Computed values

At the rev-vdW-DF2 level, the reaction Ru(CH2CHCHCH)(PhEt)* → Ru(PhEt)* + CH2CHCHCH* on Ru(10-15) (PhEt: ethylbenzene) shows a Ru-C separation at the saddle point for the dissociating bond of 2.49 Å, a TS imaginary mode frequency with a frozen slab (absolute value) of 235 1/cm, a q_Bader(ads) at the TS of -0.74 e and a zero-point energy contribution to the forward activation barrier of -0.04 eV.